Computed values

Task: estimate the GGA-PBE result for zirconium germanate (ZrGeO4) [P-421m, #113] (remark: doubtful: it includes the strain energy of another functional's geometry).
Answer: formation enthalpy -2.40 eV/atom

Q: What does rev-vdW-DF2 give for Cu3GeO4 [Cm, #8]?
A: The formation enthalpy is -0.71 eV/atom.